[HSE06] monoclinic ZrO2 [P21/c], Ga on Zr's site next to La on Zr's site, charge -1, spin 1/2, about C1 symmetry, nucleus: Zr with 7 O at 2.07 to 2.22 Å, 2.18 Å from the atom with the most spin (remark: this charge is never the stable one; the isotropic part is numerically unsure by about 3 MHz; the isotropic part lacks core polarization): principal ⁹¹Zr hyperfine value (smallest in size) = 5.55 MHz, principal ⁹¹Zr hyperfine value (middle in size) = 5.90 MHz, principal ⁹¹Zr hyperfine value (largest in size) = 6.61 MHz